GGA-PBEsol predicts that Be on the Ag site in α′-InAg3 (1 in every 24 substituted) has a mean distance from the doped site to its 12 nearest neighbours of 2.856 Å and a change in volume per atom of -1.081 %.

r²SCAN gives a Zn_{Cu} center in Ag-Cu compound Ag3Cu (P-6m2, #187) (substitution level 1/9) a mean distance from the doped site to its 12 nearest neighbours of 2.798 Å and a change in volume per atom of 0.468 %.

r²SCAN predicts that a Co_{Pd} center (next to 2 Au and 10 Pd) in Pd-Au compound Pd7Au (Fm-3m, #225) (14.3% Co doping) has a mean distance from the doped site to its 12 nearest neighbours of 2.765 Å.

r²SCAN predicts that an Ir_{Sr} center in perovskite strontium ferrate(IV) (substitution level 1/8) (remark: doubtful: the result may have an error that comes from the set-up or the analysis) has a mean distance from the doped site to its 12 nearest neighbours of 2.569 Å.

HSE predicts that a Mo_{Sr} center (12-fold site) in n = 2 Ruddlesden–Popper Ti2Sr3O7 (16.7% Mo doping) (remark: doubtful: the result may have an error that comes from the set-up or the analysis) has a mean distance from the doped site to its 12 nearest neighbours of 2.696 Å.

r²SCAN predicts that an Au_{Ag} center (site 1 of 5) in Ag-Al-Sn compound Ag12AlSn3 (P4/mmm, #123) (4.17% Au doping) has a mean distance from the doped site to its 12 nearest neighbours of 2.894 Å and a change in volume per atom of -0.019 %.

r²SCAN predicts that a Ga_{Au} center (next to 9 Au and 3 Sn) in Au-Sn compound Au5Sn (R32, #155) (substitution level 1/20) has a mean distance from the doped site to its 12 nearest neighbours of 2.942 Å and a change in volume per atom of 0.057 %.